Simulation summary

| compound | space group | case | functional | remark | surface energy [J/m2] | experimental value |
|---|---|---|---|---|---|---|
| Na10LiAl11O22 | Cm | (061) surface | r²SCAN | may be polar | 1.44 | - |
| SiC (silicon carbide) | Cmc2₁ | (310) surface plane | r²SCAN | - | 2.27 | SiC (hexagonal, P63mc): mean surface energy 3 J/m² |
| Zn(SH)2 | Fdd2 | (131) surface | r²SCAN | - | 0.33 | - |
| ZrSb₃ | Pmc2₁ | (010) surface plane | r2SCAN+D4 | - | 0.26 | - |